Simulation summary

| Formula | Symmetry | Case | Theory | Remark | Result |
|---|---|---|---|---|---|
| LaAlGe | I41md | r2SCAN structure | GGA-PBEsol | - | a-axis ρ₀λ figure of merit in the constant-mean-free-path approximation 85.2 ×10⁻¹⁶ Ω m²; resistivity–mean free path product for transport along c, constant-λ approximation 114 ×10⁻¹⁶ Ω m²; resistivity-mean free path product ρλ in the constant-λ approximation (from the orientationally averaged conductivity) 93.1 ×10⁻¹⁶ Ω m² |
| BiPdTe | P213 | r2SCAN structure | HSE | without dispersion, so weakly bound layers or chains may lie too far apart | product of bulk resistivity and electron mean free path, ρ₀λ, for constant mean free path 22.0 ×10⁻¹⁶ Ω m² |
| YCBr | C2/m, #12 | r2SCAN-relaxed structure, b < a < c | GGA-PBEsol | without dispersion, so weakly bound layers or chains may lie too far apart | resistivity-mean free path product ρλ in the constant-λ approximation (from the orientationally averaged conductivity) 25.9 ×10⁻¹⁶ Ω m² |
| Heusler SnHfNi2 | - | r2SCAN-optimized geometry | HSE | - | product of bulk resistivity and electron mean free path, ρ₀λ, for constant mean free path 15.7 ×10⁻¹⁶ Ω m² |
| half-Heusler SnAuMg | - | - | LAK | not checked against measurements | product of bulk resistivity and electron mean free path, ρ₀λ, for constant mean free path 11.9 ×10⁻¹⁶ Ω m² |
| CrB-type PtHf | - | at the r2SCAN equilibrium geometry, lattice constants ordered a < c < b | LAK | the lattice has imaginary phonons at 295 K in one or more functionals | a-axis ρ₀λ figure of merit in the constant-mean-free-path approximation 13.0 ×10⁻¹⁶ Ω m²; ρλ along the b axis at constant λ 20.1 ×10⁻¹⁶ Ω m²; resistivity–mean free path product for transport along c, constant-λ approximation 20.1 ×10⁻¹⁶ Ω m²; resistivity-mean free path product ρλ in the constant-λ approximation (from the orientationally averaged conductivity) 17.0 ×10⁻¹⁶ Ω m² |
| yttrium nickel boride (Y3Ni7B2) | P63/mmc, #194 | r2SCAN-optimized geometry | LAK | - | a-axis ρ₀λ figure of merit in the constant-mean-free-path approximation 21.6 ×10⁻¹⁶ Ω m²; resistivity–mean free path product for transport along c, constant-λ approximation 15.6 ×10⁻¹⁶ Ω m²; resistivity-mean free path product ρλ in the constant-λ approximation (from the orientationally averaged conductivity) 19.1 ×10⁻¹⁶ Ω m² |
| intermetallic Ca2Cu | Pnma, #62 | r2SCAN-relaxed structure, b < a < c | GGA-PBEsol | without dispersion, so weakly bound layers or chains may lie too far apart | a-axis ρ₀λ figure of merit in the constant-mean-free-path approximation 25.0 ×10⁻¹⁶ Ω m²; ρλ along the b axis at constant λ 19.3 ×10⁻¹⁶ Ω m²; resistivity–mean free path product for transport along c, constant-λ approximation 20.1 ×10⁻¹⁶ Ω m²; resistivity-mean free path product ρλ in the constant-λ approximation (from the orientationally averaged conductivity) 21.2 ×10⁻¹⁶ Ω m² |
| lithium lanthanum silicide (Li2La2Si3) | Cmcm, #63 | at the r2SCAN equilibrium geometry, lattice constants ordered a < c < b | LAK | - | a-axis ρ₀λ figure of merit in the constant-mean-free-path approximation 71.5 ×10⁻¹⁶ Ω m²; ρλ along the b axis at constant λ 176 ×10⁻¹⁶ Ω m²; resistivity–mean free path product for transport along c, constant-λ approximation 66.7 ×10⁻¹⁶ Ω m²; resistivity-mean free path product ρλ in the constant-λ approximation (from the orientationally averaged conductivity) 86.5 ×10⁻¹⁶ Ω m² |
| TlCu4S3 | P4/mmm | r2SCAN structure | LAK | - | a-axis ρ₀λ figure of merit in the constant-mean-free-path approximation 21.6 ×10⁻¹⁶ Ω m²; resistivity–mean free path product for transport along c, constant-λ approximation 88.9 ×10⁻¹⁶ Ω m²; resistivity-mean free path product ρλ in the constant-λ approximation (from the orientationally averaged conductivity) 28.9 ×10⁻¹⁶ Ω m² |
| barium copper arsenide (BaCu8As4) | I4/m, #87 | r2SCAN-optimized geometry | GGA-PBEsol | - | a-axis ρ₀λ figure of merit in the constant-mean-free-path approximation 34.8 ×10⁻¹⁶ Ω m²; resistivity–mean free path product for transport along c, constant-λ approximation 12.7 ×10⁻¹⁶ Ω m²; resistivity-mean free path product ρλ in the constant-λ approximation (from the orientationally averaged conductivity) 22.1 ×10⁻¹⁶ Ω m² |
| BaPtIn2 | Cmcm | r2SCAN structure, axes a < c < b | r²SCAN + SOC | - | a-axis ρ₀λ figure of merit in the constant-mean-free-path approximation 22.4 ×10⁻¹⁶ Ω m²; ρλ along the b axis at constant λ 25.3 ×10⁻¹⁶ Ω m²; resistivity–mean free path product for transport along c, constant-λ approximation 21.7 ×10⁻¹⁶ Ω m²; resistivity-mean free path product ρλ in the constant-λ approximation (from the orientationally averaged conductivity) 23.0 ×10⁻¹⁶ Ω m² |
| B2 ReTi | - | r2SCAN-optimized geometry | r²SCAN + SOC | - | product of bulk resistivity and electron mean free path, ρ₀λ, for constant mean free path 6.65 ×10⁻¹⁶ Ω m² |
| indium niobium sulfide (InNbS2) | P-6m2, #187 | r2SCAN-optimized geometry | r²SCAN | - | a-axis ρ₀λ figure of merit in the constant-mean-free-path approximation 22.5 ×10⁻¹⁶ Ω m²; resistivity–mean free path product for transport along c, constant-λ approximation 37.6 ×10⁻¹⁶ Ω m²; resistivity-mean free path product ρλ in the constant-λ approximation (from the orientationally averaged conductivity) 26.0 ×10⁻¹⁶ Ω m² |
| zirconium chloride (ZrCl) | R-3m, #166 | r2SCAN-optimized geometry | GGA-PBEsol | without dispersion, so weakly bound layers or chains may lie too far apart; the lattice has imaginary phonons at 295 K in one or more functionals | a-axis ρ₀λ figure of merit in the constant-mean-free-path approximation 54.8 ×10⁻¹⁶ Ω m²; resistivity–mean free path product for transport along c, constant-λ approximation 3090 ×10⁻¹⁶ Ω m²; resistivity-mean free path product ρλ in the constant-λ approximation (from the orientationally averaged conductivity) 81.4 ×10⁻¹⁶ Ω m² |
| tantalum ruthenium silicide (TaRuSi) | Ima2, #46 | r2SCAN cell and atomic positions, with b > a > c | r²SCAN + SOC | - | a-axis ρ₀λ figure of merit in the constant-mean-free-path approximation 12.9 ×10⁻¹⁶ Ω m²; ρλ along the b axis at constant λ 53.8 ×10⁻¹⁶ Ω m²; resistivity–mean free path product for transport along c, constant-λ approximation 63.3 ×10⁻¹⁶ Ω m²; resistivity-mean free path product ρλ in the constant-λ approximation (from the orientationally averaged conductivity) 26.9 ×10⁻¹⁶ Ω m² |
| CaSi2 | I41/amd | r2SCAN structure | HSE | - | a-axis ρ₀λ figure of merit in the constant-mean-free-path approximation 17.9 ×10⁻¹⁶ Ω m²; resistivity–mean free path product for transport along c, constant-λ approximation 34.3 ×10⁻¹⁶ Ω m²; resistivity-mean free path product ρλ in the constant-λ approximation (from the orientationally averaged conductivity) 21.3 ×10⁻¹⁶ Ω m² |
| rock-salt TiN | Fm-3m | - | LAK | not checked against measurements | product of bulk resistivity and electron mean free path, ρ₀λ, for constant mean free path 6.00 ×10⁻¹⁶ Ω m² |
| intermetallic Pt2CuIn | P4/mmm, #123 | r2SCAN-optimized geometry | r²SCAN + SOC | - | a-axis ρ₀λ figure of merit in the constant-mean-free-path approximation 19.3 ×10⁻¹⁶ Ω m²; resistivity–mean free path product for transport along c, constant-λ approximation 11.7 ×10⁻¹⁶ Ω m²; resistivity-mean free path product ρλ in the constant-λ approximation (from the orientationally averaged conductivity) 15.8 ×10⁻¹⁶ Ω m² |
| hafnium ruthenium germanide (HfRuGe) | P-62m, #189 | r2SCAN-optimized geometry | LAK | - | a-axis ρ₀λ figure of merit in the constant-mean-free-path approximation 57.2 ×10⁻¹⁶ Ω m²; resistivity–mean free path product for transport along c, constant-λ approximation 7.09 ×10⁻¹⁶ Ω m²; resistivity-mean free path product ρλ in the constant-λ approximation (from the orientationally averaged conductivity) 17.0 ×10⁻¹⁶ Ω m² |
| intermetallic Ca3Ni4Ga4 | I-43m, #217 | r2SCAN-optimized geometry | r²SCAN | - | product of bulk resistivity and electron mean free path, ρ₀λ, for constant mean free path 23.0 ×10⁻¹⁶ Ω m² |
| CaZnSn | P63mc | r2SCAN structure | HSE | - | a-axis ρ₀λ figure of merit in the constant-mean-free-path approximation 92.6 ×10⁻¹⁶ Ω m²; resistivity–mean free path product for transport along c, constant-λ approximation 169 ×10⁻¹⁶ Ω m²; resistivity-mean free path product ρλ in the constant-λ approximation (from the orientationally averaged conductivity) 109 ×10⁻¹⁶ Ω m² |
| intermetallic LaPtSn | P-62m, #189 | r2SCAN-optimized geometry | LAK | - | a-axis ρ₀λ figure of merit in the constant-mean-free-path approximation 80.9 ×10⁻¹⁶ Ω m²; resistivity–mean free path product for transport along c, constant-λ approximation 26.9 ×10⁻¹⁶ Ω m²; resistivity-mean free path product ρλ in the constant-λ approximation (from the orientationally averaged conductivity) 48.5 ×10⁻¹⁶ Ω m² |
| NbRh | P2/m | r2SCAN structure, axes b < a < c | r²SCAN | the lattice has imaginary phonons at 295 K in one or more functionals | resistivity-mean free path product ρλ in the constant-λ approximation (from the orientationally averaged conductivity) 7.78 ×10⁻¹⁶ Ω m² |